S at the Σ5 CSL twist boundary on the (001) plane of fcc Ir, occupying Ir lattice sites, 2.71 solutes per nm² by LAK + Landauer transport (remark: the same calculation in r2SCAN missed its lab check on pure metals' clean boundaries; the solute changed the boundary's structure; may not be converged) => additional specific resistance due to the solute 0.221 fΩ m², resistance–area product (RA) 0.844 fΩ m², R̄ 62.7 %, conductance per area from the Landauer formula 0.7429 ×10¹⁵ S/m²
hcp Ru (11-24)[1-100] symmetrical tilt grain boundary containing F, occupying Ru lattice sites, 3.1 solutes per nm² by r2SCAN + Landauer transport (remark: this method missed its lab check on pure metals' clean boundaries; may not be converged) => additional specific resistance due to the solute 0.12 fΩ m², resistance–area product (RA) 0.863 fΩ m², R̄ 60.3 %, conductance per area from the Landauer formula 0.6991 ×10¹⁵ S/m²
C-decorated Σ3(111)/[1-10] coherent twin GB in fcc-Rh, interstitial impurity, 1.33 impurity atoms per nm² by PBEsol + Landauer transport (remark: the same calculation in r2SCAN missed its lab check on pure metals' clean boundaries; the solute hardly binds there; the solute's site lies off the boundary plane; may not be converged) => additional specific resistance due to the solute 0.0307 fΩ m², resistance–area product (RA) 0.109 fΩ m², R̄ 19.3 %, conductance per area from the Landauer formula 1.775 ×10¹⁵ S/m²
N-doped Σ9 (114)[1-10] symmetric tilt grain boundary in fcc Cu, interstitial impurity, 3.69 impurity atoms per nm² by r2SCAN + Landauer transport (remark: this method missed its lab check on pure metals' clean boundaries; a lower structure may exist; may not be converged) => additional specific resistance due to the solute 0.312 fΩ m², resistance–area product (RA) 0.430 fΩ m², R̄ 32.7 %, conductance per area from the Landauer formula 0.7620 ×10¹⁵ S/m²
Ti at the Σ5 (210)[001] symmetric tilt grain boundary in fcc Al, occupying Al lattice sites, 2.8 solutes per nm² by r2SCAN + Landauer transport (remark: this method missed its lab check on pure metals' clean boundaries; may not be converged) => additional specific resistance due to the solute 0.272 fΩ m², resistance–area product (RA) 0.709 fΩ m², R̄ 50.0 %, conductance per area from the Landauer formula 0.7058 ×10¹⁵ S/m²
Ni on the Al site at the Σ3 (111)[1-10] symmetric tilt grain boundary of CsCl-type RuAl, areal solute density 3.24 atoms/nm² by LDA + Landauer transport (remark: the same calculation in r2SCAN missed its lab check on pure metals' clean boundaries; may not be converged; its magnetic state is unsure) => additional specific resistance due to the solute 0.37 fΩ m², resistance–area product (RA) 1.86 fΩ m², R̄ 72.0 %, conductance per area from the Landauer formula 0.3877 ×10¹⁵ S/m²
Ag substituting for Ni at the Σ3 (111)[1-10] symmetric tilt grain boundary in CsCl-type NiAl, 3.52 solute atoms per nm² by LAK + Landauer transport (remark: the same calculation in r2SCAN missed its lab check on pure metals' clean boundaries; may not be converged) => additional specific resistance due to the solute 0.162 fΩ m², resistance–area product (RA) 0.879 fΩ m², R̄ 48.7 %, conductance per area from the Landauer formula 0.5537 ×10¹⁵ S/m²
Σ3 (112)[1-10] symmetric tilt grain boundary in L1₂ Al3Sc with Ni at the Al site, areal solute density 0.61 atoms/nm² by r2SCAN + Landauer transport (remark: this method missed its lab check on pure metals' clean boundaries; may not be converged) => additional specific resistance due to the solute 0.14 fΩ m², resistance–area product (RA) 1.92 fΩ m², R̄ 52.0 %, conductance per area from the Landauer formula 0.2703 ×10¹⁵ S/m²
Zn at the Σ5 (310)[001] symmetric tilt grain boundary in bcc W, substituting for W, 6.3 solute atoms per nm² by PBEsol + SOC + Landauer transport (remark: the same calculation in r2SCAN missed its lab check on pure metals' clean boundaries; the solute changed the boundary's structure; may not be converged) => additional specific resistance due to the solute 0.72 fΩ m², resistance–area product (RA) 1.96 fΩ m², R̄ 61.3 %, conductance per area from the Landauer formula 0.3124 ×10¹⁵ S/m²
Ru on Si sites of the (131) twin boundary in the C54 polymorph of TiSi2, 2.74 solutes/nm², a < b < c setting by PBEsol + Landauer transport (remark: the same calculation in r2SCAN missed its lab check on pure metals' clean boundaries; the solute changed the boundary's structure; may not be converged) => additional specific resistance due to the solute 0.060 fΩ m², resistance–area product (RA) 1.98 fΩ m², R̄ 55.3 %, conductance per area from the Landauer formula 0.2789 ×10¹⁵ S/m²
Ni at the Σ5 (001) twist grain boundary in bcc Mo, substituting for Mo, 2.01 solute atoms per nm² by r2SCAN + Landauer transport (remark: this method missed its lab check on pure metals' clean boundaries; may not be converged) => additional specific resistance due to the solute -0.080 fΩ m², resistance–area product (RA) 1.04 fΩ m², R̄ 56.2 %, conductance per area from the Landauer formula 0.5411 ×10¹⁵ S/m²
(011)-twinned MnP-type NiSi with Ni replaced by Ru at the twin boundary, areal solute density 1.51 atoms/nm² by r2SCAN + Landauer transport (remark: this method missed its lab check on pure metals' clean boundaries; may not be converged) => additional specific resistance due to the solute 0.18 fΩ m², resistance–area product (RA) 2.02 fΩ m², R̄ 53.2 %, conductance per area from the Landauer formula 0.2634 ×10¹⁵ S/m²
substitutional Ta on the Al sublattice at the (211) twin boundary of θ-CuAl2, areal solute density 2.71 atoms/nm² by LAK + Landauer transport (remark: the same calculation in r2SCAN missed its lab check on pure metals' clean boundaries; may include another fault beside the boundary; the solute changed the boundary's structure; may not be converged) => additional specific resistance due to the solute 0.298 fΩ m², resistance–area product (RA) 1.25 fΩ m², R̄ 53.7 %, conductance per area from the Landauer formula 0.4313 ×10¹⁵ S/m²